compound	symmetry	system	method	remark	result
Si(100)-(2×1) with one OH and one H coadsorbed on each dimer in a non-alternating arrangement along the row	-	surface Si atom (bonded to O and 2 Si, and to O of the adsorbate; 1.4 Å below the adsorbate-free surface's top heavy atom) beside reacted Co(CO)3(NO) (turned into C3HCoNO4 (with H from the slab, on Si)), θ = 0.85 nm⁻²	r2SCAN on r2SCAN+rVV10 geometries	the surface is metastable, as it has a lower form; other products may be lower	Bader charge of Si (ground state) 1.51 e; Bader charge of Si (with the core hole, counting its charge) 0.84 e
clean (001) face of TiSi2 in the C54 structure	-	surface Si atom (bonded to Si and 4 Ti, and to Ti of the adsorbate; 0.1 Å below the adsorbate-free surface's top heavy atom; one of 2 alike) beside intact adsorbed TiBr4, θ = 0.64 nm⁻²	r2SCAN on r2SCAN+rVV10 geometries	the thin slab distorts; the surface is metastable, as it has a lower form; partly dissociated, with a bond stretched by over 18%	Bader charge of Si (ground state) -0.59 e; Bader charge of Si (with the core hole, counting its charge) -1.14 e
dehydrated a-SiO2 (strained, exposed Si sites, 1.4 free OH nm⁻²)	-	surface Si atom (bonded to 4 O, and to Mo of the adsorbate; 1.4 Å below the adsorbate-free surface's top heavy atom) beside intact adsorbed Mo(C6H6)2, θ = 0.69 nm⁻²	r2SCAN on r2SCAN+rVV10 geometries	one small patch, and a learned potential made the glass; the surface is metastable, as it has a lower form	Bader charge of Si (ground state) 2.76 e; Bader charge of Si (with the core hole, counting its charge) 2.55 e
pristine GaN(10-10)	-	Si atom (bonded to 2 H and 2 I) of intact adsorbed SiH2I2, θ = 1.01 nm⁻²	r2SCAN on r2SCAN+rVV10 geometries	at best metastable, as a reacted form is lower; less sure, as electrons probably drifted into a level that the hole pulls down	Bader charge of Si (with the core hole, counting its charge) 0.97 e; adsorbate's gain of Bader electrons with the core hole (which overstates the charge transfer) 0.31
bare (10-10) face of beta-Si3N4	-	surface Si atom (bonded to 3 N, and to C of the adsorbate; 0.5 Å above the adsorbate-free surface's top heavy atom; one of 2 alike) beside reacted AlMe3 (split into CH3Al (on N) and 2 × CH3 (on Si)), θ = 0.76 nm⁻²	r2SCAN on r2SCAN+rVV10 geometries	other products may be lower	Bader charge of Si (ground state) 3.02 e; Bader charge of Si (with the core hole, counting its charge) 2.73 e; range of the initial-state Si 2p3/2 shifts over the like atoms (highest less lowest) 0.06 eV
zirconium silicate (ZrSiO4)	I41/amd, no. 141	P–vacancy defect pair (P_{Si}–V_{Zr}), defect charge of -1	DFT-r2SCAN	-	Bader charge of Si (one atom 4.5 Å from the defect's centre) 3.18 e; Bader charge of O (mean over 2 atoms 4.6 Å from the defect's centre) -1.48 e
dimerized (100) surface of Si0.5Ge0.5 with (2×1) periodicity and one hydrogen atom adsorbed on each dimer atom	-	Si atom (in C4H13N2Si; bonded to H and 2 N, and to Si of the surface) of the adsorbed product of the step Si-H* + SiH(NMe2)3 → Si-SiH(NMe2)2* + HNMe2, θ = 0.82 nm⁻²	r2SCAN on r2SCAN+rVV10 geometries	one random arrangement of the alloy; the product may have lower forms	Bader charge of Si (ground state) 2.37 e; Bader charge of Si (with the core hole, counting its charge) 1.59 e; adsorbate's gain of Bader electrons with the core hole (which overstates the charge transfer) 0.94
rhodium aluminide (RhAl)	Pm-3m, no. 221	vacancy-assisted Si migration, substituting for Al, as a complex with a vacant Al site	DFT-r2SCAN	-	Bader charge of Si (at the transition state) 0.70 e; magnetic moment of Si (at the transition state) 0 μB; relaxation volume (at the transition state) -0.8 Å³; shortest Si-Rh distance (at the transition state) 2.50 Å; shortest Si-Al distance (at the transition state) 2.97 Å
bare monoclinic HfO2(-111)	-	Si atom (bonded to 4 H, and to O of the surface) of intact adsorbed SiH4, coverage 0.76 per nm²	r2SCAN on r2SCAN+rVV10 geometries	at best metastable, as a reacted form is lower	Bader charge of Si (ground state) 2.78 e; Bader charge of Si (with the core hole, counting its charge) 2.05 e; adsorbate's gain of Bader electrons with the core hole (which overstates the charge transfer) 0.40